{"formula": "Tc2MoTi", "sg": "Fm-3m", "xc": "r2SCAN", "surface energy of the most stable facet and termination [J/m^2]": 3.02, "Φ (lowest-energy face, lowest-energy termination) [eV]": 4.51}
{"formula": "Hf4CoGe", "sg": "P4/mcc", "xc": "r2SCAN", "surface energy of the most stable facet and termination [J/m^2]": 1.79}